## manganese copper arsenide (MnCuAs) (Pnma), interstitial Na atom
r2SCAN results
remark: may include the filling of a band, with the framework broken
binding energy of one added Na atom: -2.29 eV

## indium aluminum nitride (In₂AlN₃) (Cmc2₁), interstitial Na atom
r2SCAN results
remark: may include the filling of a band
binding energy of one added Na atom: -2.70 eV
voltage for one added Na atom: -2.70 V

## orthorhombic Lu₂Mo₃O₁₂, interstitial Na atom
r2SCAN results
remark: may include the filling of a band
binding energy of one added Na atom: 0.79 eV
voltage for one added Na atom: 0.79 V

## aluminum tantalum oxide (AlTaO₄) (C2/m), interstitial Na atom
r2SCAN results
remark: may include the filling of a band
binding energy of one added Na atom: -0.06 eV
voltage for one added Na atom: -0.06 V

## Sc2O3 (R-3c), interstitial Na
SCAN results
remark: may include the filling of a band
binding energy of one added Na atom: -2.66 eV
voltage for one added Na atom: -2.66 V

## CuGe12Si16P3 (P1), interstitial Na
r2SCAN results
remark: may include the filling of a band
binding energy of one added Na atom: -1.10 eV
voltage for one added Na atom: -1.10 V

## orthorhombic BeSiN2 (Pna21), interstitial Na
r2SCAN results
binding energy of one added Na atom: -8.02 eV
voltage for one added Na atom: -8.02 V
volume that one added Na atom takes up: 16.2 Å³
change of the cell's net moment with one Na atom added: 1 μB

## ordered Mg₀.₈Cd₀.₂Te (P3m1), interstitial Na atom
r2SCAN+rVV10 results
remark: may include the filling of a band
binding energy of one added Na atom: -0.56 eV
voltage for one added Na atom: -0.56 V